DFT results

## Ge on Si's site near the interface of SiO2 on Si0.5Ge0.5(001) strained to Si, 3.0 Å into the amorphous SiO2 from interface 1, at a site bonded to 4 O
HISS results
remark: one site in one model; shallow levels aren't counted
stable charge from the valence band maximum to the conduction band minimum of Si0.5Ge0.5: 0.00 e

## O vacancy close to the Si(001)/SiO2 interface, 0.3 Å into the Si from interface 1
HSE06 results
remark: one site in one model; a metastable level; includes a wider rearrangement of the stack; its rebonding leaves an atom further out short of a bond; this method missed its lab check
ε(+2/+1) − E_VBM, Si: 0.07 eV

## amorphous In-Ga-Zn oxide (In:Ga:Zn = 5:1:3), O atom (bonded to 2 In and 1 Zn; to 3 In and 1 Zn without the defect; 2.40 Å from the defect) at interstitial H (charge -1; as a hydroxyl; nearest metals In at 2.3 Å, Zn at 2.5 Å, In at 2.5 Å, In at 2.7 Å and Zn at 3.0 Å)
HSE06 on r2SCAN geometries results
remark: such values missed their lab check; a learned potential made the glass; metals trap two of the electrons, and in HSE06 such forms are almost never as stable as charge +1; includes a lasting rearrangement of the glass
NQCC C_Q for ¹⁷O: 5.00 MHz

## pre-reactive complex for the protonolysis reaction Ti(CH3O)2Cl2 + CH3OH → Ti(CH3O)3Cl + HCl in the gas phase, singlet
ωB97M-V//ωB97X-D3(BJ) results
remark: not checked against measurements
H_rel (298 K, separated reactants as zero): -51.6 kJ mol⁻¹

## zinc blende gallium arsenide, Ir substitutional on Ga, charge +1, spin 1/2, about C3v symmetry, nucleus: As with 4 Ga at 2.45 to 2.46 Å, 6.14 Å from the atom with the most spin, mean of 3 alike
r2SCAN on HSE06 geometries results
remark: sensitive to the k-mesh
arsenic-75 quadrupolar coupling constant C_Q: 13.3 MHz
net spin within the atom's Voronoi cell: 0.016 electrons

## TMS-functionalized α-cristobalite SiO2(101) with 2.4 O-TMS and 2.4 OH per nm², Hf atom (in a molecule with no bond to the surface; bonded to 4 N) of intact adsorbed Hf(NEt2)4, coverage 0.61 per nm²
HSE06 ΔSCF on r2SCAN+rVV10 geometries results
remark: its lab check passed, but had no case like this; one of several forms of this termination; its calibration, in a metal, may not carry over; less sure for a transition metal in a compound
Hf 4f7/2 binding energy (referenced to the vacuum level of the adsorbate-free surface, calibrated to one measured line): 19.44 eV

## freestanding (001)-oriented monoclinic ZrO2 (P21/c) thin film with a thickness of 6 cation layers, 2×1 cell, bare, doped with 1 Si for Zr per 54 Å² cell, dopants in the middle layers
r2SCAN+rVV10 results
remark: not checked against measurements; the doped film is only metastable
mean change on doping in the bond vectors of cation layer 1, counted from the surface, mean of both faces: 0.15 angstrom
mean change on doping in the bond vectors of cation layer 2, counted from the surface, mean of both faces: 0.24 angstrom
mean change on doping in the bond vectors of cation layer 3, counted from the surface, mean of both faces: 0.33 angstrom

## non-crystalline Ga-Zn oxide of metal composition Ga:Zn = 1:1, Ga atom (bonded to 4 O; 3.98 Å from the defect) at interstitial H (charge -1; as H on metal; nearest metals Ga at 1.5 Å, Zn at 2.1 Å, Ga at 2.7 Å, Zn at 2.9 Å and Ga at 3.1 Å)
r2SCAN results
remark: such values missed their lab check; a learned potential made the glass; usually not the lowest form at this charge
quadrupole interaction constant C_Q of the ⁷¹Ga nucleus: 10.6 MHz
asymmetry η_Q of the quadrupole coupling tensor: 0.69

## vapor-phase ligand metathesis of MoF6 with In(CH3)3 giving Mo(CH3)F5 and In(CH3)2F
transition-state theory with Eckart tunneling on ωB97M-V//ωB97X-D3(BJ) (ωB97X-V for some structures) results
remark: not checked against measurements; the pair may be trapped as a complex
log10 of the high-pressure-limit rate constant (cm³ molecule⁻¹ s⁻¹) at 100 °C: -20.5
log10 of the high-pressure-limit rate constant (cm³ molecule⁻¹ s⁻¹) at 200 °C: -19.5
log10 of the high-pressure-limit rate constant (cm³ molecule⁻¹ s⁻¹) at 300 °C: -18.7
log10 of the high-pressure-limit rate constant (cm³ molecule⁻¹ s⁻¹) at 400 °C: -18.2

## Cl_i defect in amorphous In-Zn oxide, cation ratio In:Zn = 5:1, mean over sites
HSE06 (relaxed in HSE06) results
remark: a learned potential made the glass; not checked against measurements; a lower hop is often missed; one hop doesn't show how mobile it is
smallest single-hop migration energy barrier for Cl at charge -1: 1.30 eV

## SiH2Cl–H bond-breaking step SiH3Cl* → SiH2Cl* + H* on Si-terminated CoSi2(111) with 1.3 iPr-amd nm⁻² preadsorbed, 1.49 nm² cell, iPr-amd: N,N'-diisopropylacetamidinate
rev-vdW-DF2 results
remark: not checked against measurements
reaction energy E_rxn, non-interacting separate adsorbates: -0.96 eV

## reaction IrCp(CO)2* + O* → Ir(CO)2* + cyclo[CH(O)CHCHCHCH]* on Ir(100)
rev-vdW-DF2 results
remark: a much lower path may exist
TS Ir···C distance (bond cleavage): 2.74 angstrom
C-O bond length in the transition state (forming bond): 2.03 angstrom
abs(ν_imag) at the TS, rigid slab: 244 1/cm
net adsorbate charge at the transition state from Bader analysis: -0.77 e
ZPE(TS) − ZPE(reactant state): -0.04 eV